Compound & Case & Functional & Remark & Result \\
\hline
reaction Si2Cl6* → 2 SiCl3* on Co/Si-terminated CoSi(100) precovered with 20.5 Co per nm² & 1.17 nm² cell & rev-vdW-DF2 & this method missed its lab check on clean surfaces' barriers; the path may rise further; only an estimate, as no saddle converged; further bonds break past the saddle & transition-state energy referenced to the vapor-phase reactant -0.93 eV \\
AlCl3* dissociation to AlCl2* + Cl* on the (100) face of Al-terminated RuAl carrying 2.5 acetylacetonate per nm² & 1.61 nm² cell, acac: acetylacetonate & rev-vdW-DF2 & this method missed its lab check on clean surfaces' barriers; the saddle has no imaginary mode on a rigid slab; any barrier to entering the layer is left out & transition-state energy referenced to the vapor-phase reactant -1.98 eV \\
elementary step N$_{2}$H$_{4}$* → NH$_{2}$NH* + H* on Rh(111) precovered with 1.3 cyclopentadienyl groups per nm² & 1.57 nm² cell & optB88-vdW//rev-vdW-DF2 & the same calculation in rev-vdW-DF2 missed its lab check on clean surfaces' barriers; any barrier to entering the layer is left out & transition-state energy referenced to the vapor-phase reactant -0.50 eV \\
reaction Ru(dmpd)2* → Ru(CH3C(CH)CHC(CH2)CH3)(dmpd)* + H* on Ru(0001) precovered with 5.0 H per nm² & 1.59 nm² cell, dmpd: 2,4-dimethylpentadienyl & r2SCAN+rVV10//rev-vdW-DF2 & the same calculation in rev-vdW-DF2 missed its lab check on clean surfaces' barriers; the search may have missed a lower arrangement of the layer; any barrier to entering the layer is left out & transition-state energy referenced to the vapor-phase reactant -1.56 eV \\
reaction Ir(EtCp)(chd)* → Ir(EtCp)* + chd* on Ir(111) precovered with 5.6 CO per nm² & 1.61 nm² cell, chd: 1,3-cyclohexadiene & r2SCAN+rVV10//rev-vdW-DF2 & the same calculation in rev-vdW-DF2 missed its lab check on clean surfaces' barriers; the barrier may be too high, as the path starts above the reactants' lowest state; any barrier to entering the layer is left out; DFT didn't follow the whole path & transition-state energy referenced to the vapor-phase reactant -0.15 eV \\
reaction Mo(PhEt)2* → Mo(PhEt)* + PhEt* on Mo(110) precovered with 9.1 O per nm² & 1.75 nm² cell, PhEt: ethylbenzene & optB88-vdW//rev-vdW-DF2 & the same calculation in rev-vdW-DF2 missed its lab check on clean surfaces' barriers; the path may rise further; any barrier to entering the layer is left out; only an estimate, as no saddle converged & transition-state energy referenced to the vapor-phase reactant -0.81 eV \\
the reaction SiHCl3* → SiCl3* + H* on Ni-terminated δ-Ni2Si(100) (axes b < a < c) precovered with 5.7 Cl per nm² & 1.05 nm² cell & RPBE//rev-vdW-DF2 & - & transition-state energy referenced to the vapor-phase reactant 0.70 eV; transition-state energy relative to that on the clean surface, both referenced to the gas phase 1.26 eV \\
WCl$_{5}$* dissociation into WCl$_{4}$* and Cl* on the Si-terminated (112) surface of tetragonal WSi$_{2}$ with 7.2 preadsorbed H atoms per nm² & 1.24 nm² cell & RPBE//rev-vdW-DF2 & the surface itself rearranges; the layer rearranges into a higher form than its reference, and a lower one may exist & transition-state energy referenced to the vapor-phase reactant 0.60 eV; transition-state energy relative to that on the clean surface, both referenced to the gas phase 1.95 eV \\
transfer of one chlorine atom from NiCl$_{2}$* to the surface, leaving NiCl*, on NiAl(110) (Al/Ni-terminated, 5.3 preadsorbed C$_{2}$H$_{5}$/nm²) & 0.94 nm² cell & rev-vdW-DF2 & this method missed its lab check on clean surfaces' barriers; the layer has a lower arrangement that the search missed; the saddle has no imaginary mode on a rigid slab; counts from the reactant's rearranged layer; the top may be too high, as its layer is in a higher form than the reactant's & transition-state energy referenced to the vapor-phase reactant -2.41 eV; transition-state energy relative to that on the clean surface, both referenced to the gas phase 0.46 eV \\
elementary step Si$_{2}$Cl$_{6}$* → SiCl$_{2}$SiCl$_{3}$* + Cl* on NbSi$_{2}$(10-12) (Si termination) with CH$_{3}$O pre-adsorbed at 3.9 per nm² & 1.53 nm² cell & rev-vdW-DF2 & this method missed its lab check on clean surfaces' barriers; the layer rearranges into a higher form than its reference, and a lower one may exist; any barrier to entering the layer is left out & transition-state energy referenced to the vapor-phase reactant -0.19 eV \\
decomposition of SiH$_{3}$N(CH$_{3}$)$_{2}$* into SiH$_{2}$N(CH$_{3}$)$_{2}$* and H* over Si-terminated C54 TiSi$_{2}$(111) with N(CH$_{3}$)$_{2}$ preadsorbed at 3.7 × 10¹⁴ cm⁻² & 1.36 nm² cell & r2SCAN+rVV10//rev-vdW-DF2 & the same calculation in rev-vdW-DF2 missed its lab check on clean surfaces' barriers; the layer rearranges into a higher form than its reference, and a lower one may exist; any barrier to entering the layer is left out & transition-state energy referenced to the vapor-phase reactant 0.15 eV \\
decomposition Si$_{3}$H$_{8}$* → SiH$_{3}$SiH$_{2}$SiH$_{2}$* + H* over MnP-structured RhSi (011), Si termination, axes b < a < c & - & RPBE//rev-vdW-DF2 & it probably has a faster way to split & transition-state energy referenced to the vapor-phase reactant 0.18 eV \\